[r²SCAN+rVV10//rev-vdW-DF2] Co(iPr-dad)2 adsorbed on Si-terminated CoSi2(111) precovered with 4.0 I per nm², 1.49 nm² cell, iPr-dad: 1,4-diisopropyl-1,4-diazabutadiene (remark: the same calculation in rev-vdW-DF2 missed its lab check on clean surfaces): energy of adsorption (negative = exothermic) = -0.93 eV, ΔΔE_ads vs. clean surface (positive = weaker binding) = 0.51 eV
[r²SCAN on r²SCAN+rVV10 geometries] bare wurtzite ZnO(10-10), Mo atom (in ClMoO2; bonded to 2 O and Cl, and to 2 O of the surface) of the adsorbed product of the step MoO2Cl2 → MoO2Cl* + Cl*, coverage 0.75 per nm² (remark: the product may have lower forms; less sure, as electrons probably drifted into a level that the hole pulls down): Q_Bader of Mo (final state, incl. core-hole charge) = 2.26 e, adsorbate's uptake of Bader electrons in response to core ionisation (overstates the charge transfer) = 0.71